| compound | space group | case | theory | remark | result |
|---|---|---|---|---|---|
| H_i defect in amorphous In-Mg oxide, cation ratio In:Mg = 5:1 | - | mean for O sites in In3Mg1 coordination | r²SCAN | a learned potential made the glass; not checked against measurements | energy relative to the average O site (charge +1) 0.05 eV |
| dissociation of adsorbed Co(CH2CHCH2)(CO)3 into adsorbed Co(CH2CHCH2)(CO)2 and CO on Si-terminated CoSi2(111) with 6.1 preadsorbed I atoms per nm² | - | supercell area of 1.49 nm² | harmonic transition-state theory on RPBE//rev-vdW-DF2 | the barrier may be far too high, as the path may not begin at the reactant's lowest pose; the layer rearranges into a higher form than its reference, and a lower one may exist; the search may have missed a lower arrangement of the layer; no saddle was found on the path; may be too fast, as any rise to the separated fragments isn't counted; the reactant is unbound in this method, so this means little | log10 of the forward rate constant in s⁻¹ (200 °C) -7.9; log10 of the forward rate constant in s⁻¹ (300 °C) -4.3; log10 of the forward rate constant in s⁻¹ (400 °C) -1.8 |
| perovskite BaZrO3 with 2 N substituting for O and 1 O vacancy per 8 formula units | - | min-energy config. found, stress = 0, SG Pm, axes apc ≤ bpc ≤ cpc | r2SCAN+rVV10 | not checked against measurements | lattice constant a 4.194 Å; lattice constant b 4.196 Å; lattice constant c 4.214 Å; volume per formula unit 74.16 Å³; mean bond angle at the anions that join octahedra 173.3 degrees; largest deviation of a cell angle from 90° 0.1 degrees |
| ZnO in the NaCl (B1) structure containing 25% sodium and 25% yttrium on the metal sites | - | σ = 0, single SQS configuration, Zn24Na12Y12O48 | HSE06 on r2SCAN+rVV10 geometries | this method missed its lab check | calculated band gap (counting any defect levels) 3.80 eV |
| 4H-SiC | P63mc | N on C's site next to a vacancy of Si, on the hexagonal site of C and the quasi-cubic site of Si, net spin 2 μB at charge -1 and 1 μB at charge -2 | DD-r2SCAN | from an extrapolated curve; such barriers missed their lab check, and real ones can be far lower | classical capture barrier from the configuration-coordinate curves (electron capture at charge -1) 0.41 eV |
| bare Pt(111) | - | C atom (bonded to 2 H and C, and to Pt of the surface; one of 2 alike) of intact adsorbed C2H4, coverage 0.94 per nm² | r2SCAN+rVV10 | - | bond length C-H 1.09 Å; bond length C-C 1.49 Å; bond length C-Pt (to the surface) 2.09 Å; height above the adsorbate-free surface's top heavy atom 2.2 Å |
| product complex of the gas-phase ligand exchange Co(tmeda)Cl2 + SiH(CH3)3 → CoH(tmeda)Cl + SiCl(CH3)3 | - | quartet; tmeda: tetramethylethylenediamine | ωB97X-D3(BJ) | - | Co-Cl distance (bond that the reaction breaks) 4.75 Å; Co-Cl Mayer bond order (bond that the reaction breaks) 0.00; Si-H distance (bond that the reaction breaks) 3.75 Å; Si-H Mayer bond order (bond that the reaction breaks) 0.00; Co-H distance (bond that the reaction forms) 1.61 Å; Co-H Mayer bond order (bond that the reaction forms) 0.90 |
| O-site Cl dopant in low-density a-InGaZnO4 (5.24 g/cc) | - | O site, first shell in the undefected cell: 2 Ga at 1.86, 1.90 Å + 2 Zn at 2.03, 2.27 Å | DD-PBE0 | a learned potential made the glass; not checked against measurements; one site in one model; one of its charges may have a lower form; the ion has left its site, so it's more like an interstitial near a neutral vacancy; it settled at another place or with other bonds; includes a lasting rearrangement of the glass; a lower form of another sort isn't counted | transition level below conduction band (+1/-1) 0.02 eV |
| substitutional F on the O site in amorphous In-Zn-O (In:Zn = 1:3) | - | - | HISS | a learned potential made the glass; not checked against measurements; the sites that gave a value needn't be typical | standard deviation over sites of the reaction energy of filling the O vacancy (from ½F2, charge 0 when empty and +1 when filled, Fermi level at the conduction band minimum) 0.34 eV; standard deviation over sites of the reaction energy of filling the O vacancy (from ½F2, charge +2 when empty and +1 when filled, Fermi level at the conduction band minimum) 0.41 eV |
| aqueous-phase scission of the molybdenum–oxygen bond in MoO2(OH)-OMoO2OH (a molecular model for MoO3) by NH3 | - | 3 extra explicit H2O, [etchant] = 1 M, incoming ligand coordinates to the metal first | PBE0-D3(BJ)/SMD//B3LYP-D4 | this method missed its lab check; B3LYP-D4 and ωB97M-V disagree, so the saddle may be misplaced; the metal has fewer neighbors than in many solids, so may react far more easily than its film; the metal may hold too few waters; ωB97M-V's barriers on metals are below measured ones; forms with a further bridge, which can be much lower, were left out | Gibbs energy barrier at 25 °C (largest rise from the reactants or any minimum reached first) 90.9 kJ/mol; log10 of the Eyring rate per bond in s⁻¹ (25 °C, 1 mol/L of etchant) -3.1 |
| gas-phase MoO(CH3)Cl3···Al(CH3)3 adduct formed prior to ligand exchange to MoO(CH3)2Cl2 and Al(CH3)2Cl | - | singlet spin state | ωB97X-D3(BJ) | - | Mo-Cl distance (bond that the reaction breaks) 2.35 Å; Mo-Cl Mayer bond order (bond that the reaction breaks) 0.86; Al-C distance (bond that the reaction breaks) 1.98 Å; Al-C Mayer bond order (bond that the reaction breaks) 0.99; Mo-C distance (bond that the reaction forms) 3.43 Å; Mo-C Mayer bond order (bond that the reaction forms) 0.06 |
| hydroxylated α-cristobalite SiO2(101) (single silanols, 4.9 OH/nm²) | - | band of the O-H stretch of OH bonded to Hf (the 2nd highest in wavenumber of 3 such; one mode per cell) at the reacting site before the step Hf-O-H* + Zr(NMe2)4 → Hf-O-Zr(NMe2)3* + HNMe2 (earlier: HfCl4 binds at O-H and loses Cl as HCl, then H2O replaces the grafted group's Cl with OH, releasing HCl (three times)), 1.6 nm² surface cell | r2SCAN+rVV10 | - | mean length of the stretching bonds 0.959 Å; Cartesian force constant between the bond's two atoms (along the bond) 51.2 eV/Å² |
| clean Rh(111) single-crystal surface | - | ordered monolayer of the phosphonic acid C10H6F17O3P (R-PO(OH)2 → RPO3* + H2, R = 1H,1H,2H,2H-perfluorodecyl), areal density 2.68 nm⁻², 1-molecule supercell | rev-vdW-DF2 | not checked against measurements | reaction energy per molecule (from the uncoated surface and the gas, negative if favourable) -1.47 eV; reaction energy per area (from the uncoated surface and the gas, negative if favourable) -3.9 eV/nm²; work function of the uncoated surface 5.45 eV |
| corundum (aluminum oxide) | - | magnesium on the aluminum site neighboring yttrium on the aluminum site (Mg_Al–Y_Al), most favourable atomic arrangement for each defect charge | DD-r2SCAN | not checked against measurements | transition level above valence band (+1/0) 1.40 eV; pressure coefficient of the transition level's height above the valence band (+1/0) -13 meV/GPa; pressure coefficient of the transition level's depth below the conduction band (+1/0) 64 meV/GPa |
| atomic Cl on the FM Ni(111) surface | - | Cl at 2.1 at./nm², strongest binding site | rev-vdW-DF2 | this method missed its lab check on pure metals | adsorption energy (Cl taken from gaseous HCl minus ½ H2, negative if exothermic) -1.40 eV |
| cubic Mo (molybdenum) | Im-3m, cubic | freestanding (110) thin film (t = 2.9 nm), 13-atomic-layer slab, ordered F adsorption on the top side at a coverage of 7.1 × 10¹⁴ atoms/cm² | PBEsol on rescaled r2SCAN geometries | this method missed its lab check on elements' work functions | work function (mean of the top and bottom faces) 4.91 eV |
| cubic AlN (aluminum nitride) | F-43m, cubic | under [110] uniaxial tensile stress | r²SCAN | - | stiffness of the softest long-wavelength acoustic wave (at 17.5% tensile strain) 7.1 GPa |
| amorphous In-Ga-Zn-O (In:Ga:Zn = 10:1:1) | - | O atom (of a hydroxyl; neighbours In at 2.16 Å (which has 6 O), In at 2.22 Å (5 O), In at 2.46 Å (6 O); H at 0.970 Å; 0.97 Å from the defect) at interstitial H (charge +1; as a hydroxyl; nearest metals In at 2.5 Å, In at 2.6 Å, In at 2.6 Å, In at 2.8 Å and In at 3.1 Å), convolved with a 1 eV broadening function, energies calibrated on the observed peak of ZnO | r2SCAN with half a core hole | such values missed their lab check; a learned potential made the glass; includes a lasting rearrangement of the glass | onset of the O K-edge absorption (where the cross-section reaches 0.25 Mb) 533.14 eV; centroid of the O K-edge absorption (over 528 to 548 eV) 539.90 eV; peak energy of the O K-edge absorption (1st of 3 peaks) 535.5 eV; peak energy of the O K-edge absorption (2nd of 3 peaks) 539.7 eV; peak energy of the O K-edge absorption (3rd of 3 peaks) 541.5 eV |
| an extra B atom in amorphous NbN | - | relaxed from the largest voids, mean over sites | r²SCAN | this method missed its lab check; a learned potential made the glass; single hops understate the barrier to diffusion | barrier of the easiest single hop 1.26 eV; solution energy at the easiest hop's saddle (against bulk B) 1.59 eV |
| the reaction SiH2CH3* → CH3* + SiH2* on Ni/Si-terminated NiSi(010) (axes b < a < c) | - | - | optB88-vdW//rev-vdW-DF2 | not checked against measurements; a bond is so stretched that an adsorbate may be little more than its pieces | reaction energy (each species adsorbed separately) -0.53 eV |
| amorphous In-Zn mixed oxide with a molar In-to-Zn ratio of 2:1 | - | O atom (bonded to 4 In at 2.13 to 2.48 Å), pristine, quenched model 8 | r²SCAN | such values missed their lab check; a learned potential made the glass | quadrupole coupling C_Q of ¹⁷O 3.60 MHz; field-gradient asymmetry η 0.46 |
| reaction of the F⁻ anion with Si(OSiH3)(OH)2–OSiH3 (model compound for SiO2) that cleaves the Si–O linkage in water | - | 1 extra explicit H2O, etchant concentration 1 mol/L, stepwise via adduct | ωB97M-V/C-PCM//B3LYP-D4 | this method missed its lab check; with so few waters the barrier may be far off | Gibbs energy barrier at 25 °C (largest rise from the reactants or any minimum reached first) 47.0 kJ/mol; log10 of the Eyring rate per bond in s⁻¹ (25 °C, 1 mol/L of etchant) 4.6 |
| uncovered (111) face of aluminum | - | C atom (in C4F4; bonded to 2 F and C, and to Al of the surface) of reacted hexafluorobutadiene (split into 2 × F (on Al) and C4F4 (on Al)), coverage 0.91 × 10¹⁴ cm⁻² | r2SCAN ΔSCF on r2SCAN+rVV10 geometries | not checked against measurements; other products may be lower | core-level C 1s binding-energy shift (relative to C bonded to 2 F and C in gaseous C4F6, after adding the adsorbate-free surface's work function) -4.85 eV; initial-state part of the C 1s shift (relative to C bonded to 2 F and C in gaseous C4F6, after adding the adsorbate-free surface's work function) -2.25 eV; final-state (screening) part of the C 1s shift (relative to C bonded to 2 F and C in gaseous C4F6, after adding the adsorbate-free surface's work function) -2.60 eV |
| Ge(100)-(2×1) with 0.5 ML OH and 0.5 ML H (one of each on every dimer, OH all on one side of the row) | - | band of the Hf-N stretch of N bonded to two C and Hf (mixed with the rock of CH3 bonded to N; symmetric N-C stretch of CH3 bonded to N; 2 modes per cell) at the reacting site after the step O-H* + Hf(NMe2)4 → O-Hf(NMe2)3* + HNMe2, 1.3 nm² surface cell | r2SCAN+rVV10 | not checked against measurements; the product may have lower forms | infrared intensity (per cell, field normal to the surface) 16 km/mol |
| shorted capacitor of polar (Pca21) Hf0.5Zr0.5O2 (001) on Ti-ended TiN(111) and under Pd(111) | - | 8 cation planes thick, ordered alloy, rock-salt TiN and fcc Pd strained to fit the film, abrupt single-domain model, polarization counted from cubic fluorite, polarized toward the top interface | spin-polarized r2SCAN+rVV10 on geometries relaxed without spin | the same calculation in HSE06 missed its lab check; the top electrode is strained by up to 5.4% | electron barrier (interface that the polarization points away from) 1.26 eV; electron barrier (interface that the polarization points toward) 3.40 eV; hole barrier (interface that the polarization points away from) 3.43 eV; hole barrier (interface that the polarization points toward) 1.28 eV |
| a free-standing (100) film of 7 cation layers cut from antipolar orthorhombic (Pbca) ZrO2 | - | indexed on a 10.1 × 5.3 × 5.1 Å cell, bare | PBEsol on r2SCAN+rVV10 geometries | not checked against measurements | magnitude of the difference between its faces' vacuum levels 0.19 eV |
| cubic AlSb (aluminum antimonide) | F-43m, cubic | PKA on the Sb sublattice, primary knock-on atom with 4 bonds to Al, given 14.3 eV of kinetic energy along [0.32 -0.48 1], 26° from head-on with a bonded neighbor, aimed 1.2 Å wide of the Al atom 2.4 Å ahead, one 144-atom simulation at 0 K | r2SCAN molecular dynamics | - | potential energy over the perfect crystal's (at 7.58 fs) 0.67 eV; potential energy over the perfect crystal's (at 10 fs) 1.17 eV; potential energy over the perfect crystal's (at 15.01 fs) 2.44 eV; potential energy over the perfect crystal's (at 23.33 fs) 3.64 eV; potential energy over the perfect crystal's (at 35.27 fs) 4.20 eV; potential energy over the perfect crystal's (at 50.4 fs) 5.90 eV |
| orthorhombic TiSi (titanium monosilicide) | Pnma, orthorhombic | chromium on the silicon site (Cr_Si) | r²SCAN | - | Bader charge of Cr -0.67 e; magnetic moment of Cr 0 μB; relaxation volume 2.0 Å³; shortest Cr-Si distance 2.42 Å; shortest Cr-Ti distance 2.44 Å |
| Si(110) with one H on each top Si atom | - | etch step (*Si)(*SiH)2SiBr + Br(g) → (*SiH)2SiBr2 + *Si• (Br• breaking the Si-Si back bond), 1.25 nm² supercell | rev-vdW-DF2//r2SCAN+rVV10 | not checked against measurements; without the halogen atom's spin-orbit coupling | adsorption energy before reaction (negative if bound) -0.60 eV; reaction energy (from the separated reactants to the product) -1.08 eV |
| Cu(111) surface reaction Cp + O → cyclo[CCHCHCHCH] + OH (all species adsorbed) | - | - | r2SCAN+rVV10//rev-vdW-DF2 | the same calculation in rev-vdW-DF2 missed its lab check | activation barrier from the separately adsorbed reactants 1.18 eV |
| beta-silicon nitride | - | osmium on the silicon site (Os_Si), charge -1, spin 1/2, about Cs symmetry, nucleus: Si with 4 N at 1.67 to 1.78 Å, 2.71 Å from the atom with the most spin | DD-PBE0 on HSE06 geometries | - | net spin on the atom (in its Voronoi cell) 0.003 electrons |
| gas-phase dissociative electron attachment e⁻ + CrCp(NH2) → CrCp + NH2⁻ | - | - | B2GP-PLYP-D3(BJ)//ωB97X-D3(BJ) | not checked against measurements | thermochemical threshold energy at 0 K 3.00 eV |